{"compound": "LaTaN₃ (110)", "space_group": "P2₁/c", "method": "DFT (r2SCAN)", "surface formation energy [J/m²]": 1.4}
{"compound": "MgMnTe₂", "space_group": "P-4m2", "method": "DFT (r2SCAN)", "highest magnetic moment on any atom [μB]": 4.38, "saturation magnetization [T]": 0.00, "magnetic energy difference ΔE = E_other − E_FM (lowest-energy other order) [meV per magnetic atom]": -54}
{"compound": "spinel MgSc₂Se₄", "system": "gap: HSE06, wavelength: 589, thickness: 500", "method": "r2SCAN with independent particles and HSE06's gap", "polarization-dependent absorption edge shift [eV]": 0.00, "absorption coefficient at 589 nm [per μm]": 0.05, "theoretical maximum solar cell efficiency for a film 500 nm thick [%]": 12.0, "electronic contribution to the relative permittivity at the independent-particle level": 6.46}
{"compound": "Ti4CN3", "space_group": "R-3m", "method": "DFT (r2SCAN)", "300 K resistivity of 8-nm-wide square nanowires calculated with the r²SCAN functional [micro-ohm cm]": 26.9}